First-principles data

Crystal & System & Method & Remark & Formation energy referenced to gas-phase HI, SiH$_{4}$ and H$_{2}$ [eV] \\
\hline
SiHI$_{2}$ on δ-Ni$_{2}$Si(100) in the b < a < c setting, Ni-terminated, precovered with Si (15.3 nm⁻²) & 1.05 nm² of surface per periodic cell & rev-vdW-DF2 & this method missed its lab check on clean surfaces & -2.48 \\